Within HSE06 on r2SCAN geometries, an In atom (bonded to 5 O; to 6 O without the defect; 2.59 Å from the defect) at an O vacancy holding one H (charge -1; as H on metal; the missing O was bonded to 1 In, 1 Ga and 2 Zn; nearest metals Zn at 1.7 Å, Zn at 1.8 Å, Ga at 1.8 Å, In at 2.6 Å and Zn at 3.3 Å) in amorphous InGaZnO4 (cooled at 270 K/ps) (remark: such values missed their lab check, which had only other elements; a learned potential made the glass; it may ionize in a larger cell; metals trap two of the electrons, and in HSE06 such forms are almost never as stable as charge +1) is found to have a C_Q (e²qQ/h) of ¹¹⁵In of -310 MHz.
Within r²SCAN, an In atom (bonded to 5 O; 3.13 Å from the defect) at interstitial H (charge -1; as a hydroxyl; nearest metals In at 2.7 Å, In at 2.7 Å, In at 2.8 Å, In at 3.0 Å and In at 3.1 Å) in amorphous In2O3 (remark: such values missed their lab check, which had only other elements; a learned potential made the glass; it may ionize in a larger cell; metals trap two of the electrons, and in HSE06 such forms are almost never as stable as charge +1) is found to have a C_Q (e²qQ/h) of ¹¹⁵In of 153 MHz and a quadrupole asymmetry parameter η of 0.71.
An In atom (bonded to 5 O; 3.03 Å from the defect) at interstitial H (charge -1; as H on metal; nearest metals Zn at 1.7 Å, In at 1.9 Å, In at 2.6 Å, Zn at 2.7 Å and In at 3.0 Å) in amorphous 2:1:1 indium-gallium-zinc oxide was studied in r²SCAN (remark: such values missed their lab check, which had only other elements; a learned potential made the glass; usually not the lowest form at this charge), where its C_Q (e²qQ/h) of ¹¹⁵In equals 208 MHz and its quadrupole asymmetry parameter η equals 0.36.
An In atom (bonded to 6 O at 2.08 to 2.34 Å) in amorphous 10:1:1 indium-gallium-zinc oxide (pristine, quenched model 3) was studied in r2SCAN with semicore states (remark: such values missed their lab check, which had only other elements; a learned potential made the glass), where its C_Q (e²qQ/h) of ¹¹⁵In equals 323 MHz.
An In atom (bonded to 6 O; 2.61 Å from the defect) at interstitial H (charge +1; as a hydroxyl; nearest metals Zn at 2.4 Å, Ga at 2.5 Å, In at 2.6 Å, In at 2.9 Å and Ga at 3.0 Å) in amorphous In-Ga-Zn oxide (In:Ga:Zn = 3:2:1) was studied in r²SCAN (remark: such values missed their lab check, which had only other elements; a learned potential made the glass), where its C_Q (e²qQ/h) of ¹¹⁵In equals -144 MHz and its quadrupole asymmetry parameter η equals 0.76.
Within r2SCAN with semicore states, an In atom (bonded to 6 O at 2.09 to 2.34 Å) in amorphous 1:1:2 indium-gallium-zinc oxide (pristine, quenched model 1) (remark: such values missed their lab check, which had only other elements; a learned potential made the glass) is found to have a C_Q (e²qQ/h) of ¹¹⁵In of -157 MHz.
An In atom (bonded to 5 O; 2.85 Å from the defect) at interstitial H (charge +1; as a hydroxyl; nearest metals Zn at 2.3 Å, Ga at 2.4 Å, Zn at 2.7 Å, In at 2.8 Å and Ga at 2.9 Å) in amorphous 3:1:2 indium-gallium-zinc oxide was studied in HSE06 on r2SCAN geometries (remark: such values missed their lab check, which had only other elements; a learned potential made the glass), where its C_Q (e²qQ/h) of ¹¹⁵In equals -175 MHz.
Within LAK on r2SCAN geometries, an In atom (bonded to 4 O; 3.20 Å from the defect) at an O vacancy holding one H (charge +1; as H on metal; the missing O was bonded to 3 In and 1 Ga; nearest metals Ga at 1.9 Å, In at 2.2 Å, In at 2.5 Å, In at 2.8 Å and In at 3.2 Å) in amorphous oxide of In and Ga in the atomic ratio 1:1 (remark: such values missed their lab check, which had only other elements; a learned potential made the glass) is found to have a C_Q (e²qQ/h) of ¹¹⁵In of 269 MHz.
An In atom (bonded to 6 O; to 5 O without the defect; 3.37 Å from the defect) at an O vacancy (charge 0; the missing O was bonded to 3 In and 1 Ga; nearest metals Ga at 1.6 Å, In at 1.8 Å, In at 2.4 Å, In at 2.7 Å and In at 3.4 Å) in amorphous In-Ga-Zn oxide (In:Ga:Zn = 3:1:1) was studied in LAK on r2SCAN geometries (remark: such values missed their lab check, which had only other elements; a learned potential made the glass), where its C_Q (e²qQ/h) of ¹¹⁵In equals 200 MHz.
An In atom (bonded to 5 O at 2.06 to 2.40 Å) in amorphous 2:2:1 indium-gallium-zinc oxide (pristine, quenched model 3) was studied in HSE06 on r2SCAN geometries (remark: such values missed their lab check, which had only other elements; a learned potential made the glass), where its C_Q (e²qQ/h) of ¹¹⁵In equals -315 MHz.
Within HSE06 on r2SCAN geometries, an In atom (with a share of the trapped electrons; neighbours O at 2.15, 2.19, 2.30 and 2.46 Å; nearest metal Zn at 2.64 Å; 4.89 Å from the defect) at interstitial H (charge -1; as a hydroxyl; nearest metals Zn at 2.1 Å, In at 2.4 Å, Zn at 2.5 Å, Zn at 2.6 Å and Zn at 2.9 Å) in amorphous In-Ga-Zn oxide (In:Ga:Zn = 5:1:6) (remark: such values missed their lab check, which had only other elements; a learned potential made the glass; the structure isn't a minimum in HSE06; it may ionize in a larger cell; metals trap two of the electrons, and in HSE06 such forms are almost never as stable as charge +1; includes a lasting rearrangement of the glass) is found to have a C_Q (e²qQ/h) of ¹¹⁵In of -308 MHz and a quadrupole asymmetry parameter η of 0.28.
Within HSE06 on r2SCAN geometries, an In atom (bonded to 5 O; 3.93 Å from the defect) at an O vacancy (charge +2; the missing O was bonded to 1 In and 2 Ga; nearest metals Ga at 2.1 Å, In at 2.1 Å, Ga at 2.2 Å, Ga at 2.6 Å and Ga at 3.4 Å) in amorphous oxide of In and Ga in the atomic ratio 1:2 (remark: such values missed their lab check, which had only other elements; a learned potential made the glass; includes a lasting rearrangement of the glass) is found to have a C_Q (e²qQ/h) of ¹¹⁵In of -226 MHz.